Computed values

| compound | symmetry | system | theory | remark | result |
|---|---|---|---|---|---|
| Sc<sub>2</sub>HfP<sub>2</sub> | #127 | (101)-oriented surface, 12.7 Å thick film | optB88-vdW | - | D(E) averaged from about 0.2 eV below to about 0.2 eV above E<sub>F</sub> 0.856 states/eV per atom |
| RuCo<sub>4</sub>Ni<sub>2</sub> | #107 | (100)-oriented surface, 5.0 Å thick film | DFT (PBEsol) | doubtful: the cells may differ in a second way, such as a distortion that only some of them made, so their differences needn't come from the stated change | D(E) averaged from about 0.2 eV below to about 0.2 eV above E<sub>F</sub> 1.388 states/eV per atom; electron spin polarization in an energy window around E<sub>F</sub> -52.71 %; largest local magnetic moment (spin contribution) 1.882 μB |
| Li2PtAl | F-43m | (110) surface, 12.7 Å film | DFT-LDA | - | D(E) averaged from about 0.2 eV below to about 0.2 eV above E<sub>F</sub> 0.384 states/eV per atom |
| Pd<sub>2</sub>Ge | #139 | - | MGGAC | - | D(E) averaged from about 0.2 eV below to about 0.2 eV above E<sub>F</sub> 0.321 states/eV per atom; Fermi velocity averaged over the Fermi surface 8.715 10⁵ m/s |